Calculated properties

Within r²SCAN+rVV10, ScTe₃ (Cmcm, No. 63) is found to have a width of the hyperbolic region of 1.35 eV and an interband ε_2 averaged over 800–2500 nm of 18.
GdZnAl (P6₃/mmc, No. 194) was studied in r²SCAN, where its formation energy from the elements equals -0.48 eV atom⁻¹.
Within r²SCAN+rVV10, Nb3SeI4Cl3 (P3m1) is found to have a volume per atom of 28.2 Å^3/atom.
Within r²SCAN, La3Cu2Zn3 (Cmcm) is found to have an imaginary part of the dielectric constant due to interband transitions at 3 eV of 7.9 and an imaginary part of the dielectric constant due to interband transitions at 5 eV of 5.2.
Cr₅O₁₂ (Pbcn, No. 60) was studied in r²SCAN+U, where its theoretical minimum direct energy gap equals 1.89 eV.
Ag₂CuGaSe₄ (I-4, No. 82) was studied in r²SCAN, where its optical dielectric constant (real part, 633 nm) equals 0.08 and its dielectric loss factor ε″ at 633 nm wavelength equals 1.1.
Within r²SCAN, Ca4Pd3Au (P4/mmm) is found to have an interband ε_2 averaged over 800–2500 nm of 37.
Li₄PdGeO₆ (C2, No. 5) was studied in HSE, where its theoretical minimum direct energy gap equals 3.95 eV and its theoretical E_gap with SO coupling equals 3.71 eV.
Na2InMoF8 (Cmmm) was studied in r²SCAN+U, where its minimum In–F interatomic distance equals 2.02 Å, its minimum Mo–F interatomic distance equals 2.03 Å and its minimum Na–F interatomic distance equals 2.23 Å.
Within HSE, BeMnSi₂O₆ (C2/c, No. 15) is found to have a theoretical band gap of 5.08 eV.
Within r²SCAN, Y5Mg4Al (P4/mmm) is found to have a formation energy from the elements of -0.19 eV atom⁻¹.
Within r²SCAN, Ti₅MnRh₆ (P2/m, No. 10) is found to have a minimum Ti–Rh interatomic distance of 2.62 Å and a minimum Mn–Rh interatomic distance of 2.69 Å.
The 193Ir nuclear gamma resonance (NGR) spectrum of SrIrGe (P2₁3, No. 198) was studied in r²SCAN, where its chemical isomer shift of Ir relative to iridium metal equals 1.15 mm/s.
Within r²SCAN, SrCaMgZn (P4mm) is found to have a formation energy from the elements of -0.12 eV atom⁻¹.
Within r²SCAN, LaRh₂As₂ (I4/mmm, No. 139) is found to have an As 4s electron count per atom (filled states) of 1.5, a centre of gravity of the occupied As 4s states with respect to the Fermi energy of -12.00 eV, an As 4p electron count per atom (filled states) of 3.4 and a centre of gravity of the occupied As 4p states with respect to the Fermi energy of -4.40 eV.
Within r²SCAN+rVV10, CuC₅NH₅Cl₃ (P-1, No. 2) is found to have a magnitude of the Cu quadrupole coupling constant of 62.4 MHz and a frequency of the uppermost Cu NQR line of 31.2 MHz.
PuRuSi (Pnma, No. 62) was studied in r²SCAN, where its Pu 6d electron count per atom (filled states) equals 2.6, its centre of gravity of the occupied Pu 6d states with respect to the Fermi energy equals -3.08 eV, its Pu 5f electron count per atom (filled states) equals 5.3, its centre of gravity of the occupied Pu 5f states with respect to the Fermi energy equals -1.34 eV, its Ru 4d electron count per atom (filled states) equals 7.3 and its centre of gravity of the occupied Ru 4d states with respect to the Fermi energy equals -2.66 eV.
MnGaF₅ (C2/c, No. 15) was studied in r²SCAN+U, where its B/G equals 2.43, its longitudinal sound velocity v_L equals 5.76 km/s, its shear-wave speed c_s equals 2.97 km/s, its Debye-averaged speed of sound equals 3.33 km/s, its Θ_D equals 424 K and its κ_min equals 1.2 W/(m K).
Within r²SCAN, Nb2W3Mo6 (C2/m) is found to have an optical dielectric constant (real part, 633 nm) of -3.3 and a dielectric loss factor ε″ at 633 nm wavelength of 29.
LaNiGa₂Ge (Imm2, No. 44) was studied in r²SCAN, where its density equals 7.38 g/cm3.
Ca2IrN2 (I4/mmm) was studied in r²SCAN, where its maximum ρλ over the transport axes equals 36.7 ×10⁻¹⁶ Ω m².
AcCrPuO6 (P-31c) was studied in r²SCAN, where its CBM effective mass equals 46.00 m₀.
Mg₆CrVO₈ (P4/mmm, No. 123) was studied in r²SCAN+U, where its V_zz at the Cr nucleus equals 1.59 ×10²¹ V/m², its Cr quadrupolar asymmetry parameter η_Q equals 0.00, its magnitude of the Cr quadrupole coupling constant equals 5.77 MHz, its frequency of the uppermost Cr NQR line equals 2.89 MHz, its V_zz at the V nucleus equals 0.04 ×10²¹ V/m² and its V quadrupolar asymmetry parameter η_Q equals 0.00.
Within r²SCAN, La₃Ni₂PtZn₃ (P-62m, No. 189) is found to have a C_abs/V of a small sphere in water (400–700 nm) of 19 μm²/μm³ and a C_abs/V of a small sphere in water (700–1350 nm) of 5.0 μm²/μm³.